Computed values

RbMgCrCl6 (P312, #149), lattice parameters set to RbMgCrBr6 values by DFT-HSE06 => electron band mass 5.36 m0
GeSi5 (P2/c, #13) by BEEF-vdW => electron band mass 0.30 m0
C20H24N4O10 (P-1, #2) by PBEsol+D3(BJ) (remark: doubtful) => electron band mass 5.17 m0
InAl5P2As4 (Cm, #8) by DFT-PBEsol (remark: doubtful) => electron band mass 0.32 m0
α-PbO (P4/nmm, #129), +6.75% shear deformation between [100] and [001] by vdW-DF-cx => electron band mass 0.31 m0
Zn3ScInSe6 (R3, #146) by DFT-r2SCAN => electron band mass 0.23 m0
ilmenite-type ZnTiO3 (R-3) by DFT-HSE06 => electron band mass 2.75 m0
AgSbS2 (Pnma, #62), under biaxial strain of -0.5% in the (010) plane by DFT-r2SCAN => electron band mass 0.36 m0
Cd5SnS5Se (Cm, #8) by DFT-PBEsol => electron band mass 0.35 m0
C13H11Br2N2Sb (Cm, #8) by DFT-r2SCAN (remark: doubtful) => electron band mass 3.58 m0
Cs2GeCl5Br (I4mm, #107) by DFT-PBEsol => electron band mass 0.55 m0
Cd2Zn2Se3Te (C2), +1% biaxial strain in the (001) plane, other dimensions held by DFT-r2SCAN => electron band mass 0.10 m0
YAB (YAl3B4O12) (R32, #155), P = 8 GPa by DFT-r2SCAN (remark: doubtful) => electron band mass 2.31 m0
CaOF (C2/m), +3.6% biaxial strain in the (001) plane by r2SCAN+rVV10 => electron band mass 1.25 m0
Ba2AgLiTe2F2 (P-4m2, #115) by HLE16 => electron band mass 0.46 m0
LiNbO3-type ZnGeO3, P = 4.5 GPa by TASK => electron band mass 0.29 m0
POF (P2_1, #4), uniaxially strained by +1.2% along [001] by HSE06+D3 => electron band mass 1.31 m0
Mg8SSe7 (P3m1, #156), under biaxial strain of -1.5% in the (0001) plane by SCAN+rVV10 => electron band mass 0.22 m0
Mg2Ge3ZnO6 (Pm, #6) by rev-vdW-DF2 => electron band mass 0.59 m0
1T-PtS2 (P-3m1, #164) by r2SCAN+D3(BJ) => electron band mass 0.30 m0
Si8H19AlCl2N2 (P21) by HSE06+D3 (remark: doubtful) => electron band mass 2.77 m0
CH7P7O4 (Pc, #7) by DFT (LDA) => electron band mass 2.58 m0
Ga7AlSe5S3 (P3m1, #156), +2.25% shear deformation between [1-100] and [11-20] by rev-vdW-DF2 (remark: doubtful) => electron band mass 0.15 m0
YGaN2 (P3m1, #156) by SCAN => electron band mass 0.22 m0
AuBGeS4 (I-4) by DFT-HSE06 (remark: doubtful) => electron band mass 0.30 m0
C8H6O4S2W (P-1, #2), P = 2 GPa by SOGGA => electron band mass 2.89 m0
Li2NbVS4 (P-6m2, #187) by DFT-PBEsol => electron band mass 0.88 m0
GeSn3S7Se (R3m, #160), lattice parameters set to HfSn3S7Se values by DFT-r2SCAN => electron band mass 0.42 m0
CsRbTeSe (P3m1, #156) by sX-LDA => electron band mass 0.26 m0
GeF4 (C2/c, #15) by DFT (LDA) => electron band mass 0.64 m0
Mg3Cd2Zn3O8 (Cm), at 6 GPa by WC => electron band mass 0.21 m0
delafossite LaCuO2, under biaxial strain of +1.6% in the (10-10) plane, other dimensions fixed by r2SCAN+D4 (remark: doubtful) => electron band mass 0.79 m0